DFT results

1. CdPt$_2$Cs (P6$_3$/mmc), (0001)-oriented surface, another cut: DFT (PBE) surface energy per unit area 0.41 J/m^2
2. tetragonal WB, (105)-oriented surface: DFT (r2SCAN) surface energy per unit area 2.89 J/m^2
3. Pt2Zn (I4/mmm), (103) surface: DFT (PBE) surface energy per unit area 1.33 J/m^2
4. Zr$_7$N$_8$ (Fm-3m), (100)-oriented surface: r2SCAN+rVV10 surface energy per unit area 1.70 J/m^2
5. CeCa$_2$O$_4$ (Pbam), (101)-oriented surface: DFT (r2SCAN) surface energy per unit area 1.01 J/m^2
6. OsLu$_2$Li (Fm-3m), (111)-oriented surface: DFT (r2SCAN) surface energy per unit area 1.27 J/m^2
7. WSe$_3$Cl (P-1), (011)-oriented surface: r2SCAN+rVV10 surface energy per unit area 0.14 J/m^2
8. Ni$_4$SrCsAs$_4$ (P4/mmm), (001)-oriented surface, no spin: DFT (PBE) surface energy per unit area 0.25 J/m^2
9. CsCl-type GaIr, (210)-oriented surface: DFT (r2SCAN) surface energy per unit area 1.42 J/m^2
10. Al$_3$IrHf$_2$ (R-3m), (11-23)-oriented surface: DFT (r2SCAN) surface energy per unit area 2.05 J/m^2
11. In$_5$Lu$_4$Ba (P4/mmm), (001)-oriented surface, another cut: DFT (PBE) surface energy per unit area 0.71 J/m^2
12. BaLuPt2 (Pmmn), (001) surface: DFT (r2SCAN) surface energy per unit area 0.22 J/m^2